Calculated properties

- initially adsorbate-free CoSi2(111) with an outermost Si-Co-Si trilayer, bearing 16.4 adsorbed Cl atoms per nm², removal of one surface atom as SiCl4(g), A = 1.10 nm² per surface cell: rev-vdW-DF2//r2SCAN+rVV10 (remark: not checked against measurements; a rebuilt layer, which a real surface needn't reach; an upper bound; r2SCAN+rVV10's magnetism here may be an artefact) energy cost of removal at the easiest site found, with any ligands abstracted from the surface -1.27 eV
- bixbyite In2O3, Sn on the In site next to Zn on the In site, charge +1, spin 1/2, on the In site with 6 O at a mean 2.19 Å and the In site with 6 O at a mean 2.19 Å, about C1 symmetry, nucleus: O with 4 In at 2.15 to 2.29 Å, 2.66 Å from the atom with the most spin: r2SCAN on HSE06 geometries (remark: a lower, rearranged state exists) electric quadrupole interaction constant eQV_zz/h of O-17 -1.36 MHz, net spin within the atom's Voronoi cell 0.120 electrons
- amorphous InGaZnO4 surface carrying 6.9 × 10¹⁴ OH/cm², band of the Al-Cl stretch of Cl bonded to Al (one mode per cell) at the reacting site after the step O-AlCl2* + H2O → O-AlCl(OH)* + HCl (earlier: AlCl3 monomer binds at O-H and loses Cl as HCl), A_cell = 1.2 nm²: PBEsol (remark: not checked against measurements; one small patch, and a learned potential made the glass; the product may have lower forms; rough, from few k-points) sum of the two in-plane components of the infrared intensity per cell 59 km/mol
- Ga-Zn-O in the amorphous phase (Ga:Zn at. ratio 1:1), Zn atom (bonded to 4 O at 1.86 to 2.12 Å), defect-free quenched configuration #4: r2SCAN with semicore states (remark: such values missed their lab check; a learned potential made the glass) zinc-67 quadrupolar coupling C_Q -28.6 MHz
- CO/GaP(110), clean surface, molecular adsorption, coverage 0.80 nm⁻²: r2SCAN+rVV10 d_min(C_ads-Ga_surf) 2.20 Å, largest change in C-O bond length on adsorption -0.002 Å
- bare AlN(10-10), ordered monolayer of the phosphonic acid C11H26NO3P (R-PO(OH)2 → RPO3H* + H*, R = 11-aminoundecyl, H* on a surface anion): r2SCAN+rVV10 on rev-vdW-DF2 geometries (remark: this kind of calculation missed its lab check; at one density or more, protons moved, so the layer isn't quite the equation's product; at one density or more, the molecules pull a cation off the surface, and may etch it) grafting density giving the lowest per-molecule energy (of 2.59, 3.24 and 4.32) 3.24 molecules/nm²
- Pd_Mo in a-MoN, site-averaged: r2SCAN (remark: a learned potential made the glass) Bader charge on the Pd atom 0.17 e, atomic volume of Pd from Bader analysis 15.0 Å3, magnetic moment of the palladium atom, m(Pd) 0 μ_B, shortest interatomic distance from Pd 2.09 Å
- α-cristobalite SiO2(101) with 4.9 single silanols per nm², band of the O-H stretch of hydrogen-bonded OH bonded to Si (one mode per cell) at the reacting site after the step O-SiMe3* + AlMe2(OiPr) → O-AlMe(OiPr)* + SiMe4 (earlier: SiMe3(NMe2) binds at O-H and loses NMe2 as HNMe2), 1.6 nm² cell: PBEsol (remark: such values missed their lab check in r2SCAN+rVV10; the product may have lower forms) harmonic vibrational wavenumber ν̃ 2570 cm^-1
- first intermediate in the aqueous oxidation of the Al-As bond of Al(OH)2(H2O)-AsH2 (a cluster model of AlAs) by Br2, 3 further explicit waters, etchant at 1 mol/L, multistep oxidation; at this point: with the bond whole and no new group other than water on the metal after the oxidant has split: ωB97M-V/SMD//B3LYP-D4 Wiberg bond order (WBO) of the aluminum–arsenic bond to the leaving group 0.40, intrinsic atomic orbital partial charge on the central aluminum atom 1.44 e, IAO charge on the leaving As 0.46 e
- Si dangling bond (backed by two O and one Si) with added Cl near the interface of SiO2 on Si(001) (model 2), distance from interface 1 into the amorphous SiO2: 0.9 Å: r2SCAN (remark: one site in one model; the defect moves or rebonds away from this site; the site was built around H, so may be tight; a lower structure may be missing; not checked against measurements) passivation reaction energy referenced to molecular Cl2 (E_F at Si mid-gap, negative = exothermic) -1.99 eV, E(products) − E(reactants) for passivation by HCl yielding 1/2 H2, with ε_F at silicon midgap -1.03 eV
- 2H-MoS2 (space group P63/mmc), C on the S site next to P on the S site, 2H polytype, at the measured lattice, charge -1, C3v symmetry, local vibrational mode: the 2nd highest of 2: RPBE ω_harm 522 cm^-1
- In-Ga-O in the amorphous phase (In:Ga at. ratio 3:1), O atom (bonded to 3 In and 1 Ga; to 3 In without the defect; 3.20 Å from the defect) at interstitial H (charge -1; as a hydroxyl; nearest metals In at 2.6 Å, In at 2.6 Å, In at 2.9 Å, In at 3.2 Å and In at 3.5 Å): r2SCAN (remark: such values missed their lab check; a learned potential made the glass; metals trap two of the electrons, and in HSE06 such forms are almost never as stable as charge +1) C_Q (e²qQ/h) of ¹⁷O 2.44 MHz, η_Q 0.77
- α-TeO2, Ir on the Te site: HSE06 300 K emission peak width (FWHM) for capture of a CBM electron by the 0 charge state 0.67 eV
- rutile GeO2, Ir on the Ge site, lowest-energy structure taken separately for each charge: r2SCAN (remark: the supercell may bias an open shell's anisotropy; not checked against measurements) formation energy shift per percent of tensile biaxial (001) strain, q = +1, at E_F = E_V -36 meV/%, slope of defect formation energy vs. tensile strain, uniaxial stress along [100], charge +1, Fermi level at the valence band edge -9 meV/%
- In-Zn-O in the amorphous phase (In:Zn at. ratio 1:2), Zn atom (bonded to 5 O at 1.99 to 2.22 Å), defect-free quenched configuration #3: LAK on r2SCAN geometries (remark: such values missed their lab check; a learned potential made the glass; the sign means little, as η is near 1) zinc-67 quadrupolar coupling C_Q -17.1 MHz
- reaction Cr(CO)4(NH3)(g) → Cr(CO)4(g) + NH3(g): ωB97M-V//ωB97X-D3(BJ) (remark: not checked against measurements) bond dissociation energy at 0 K 1.28 eV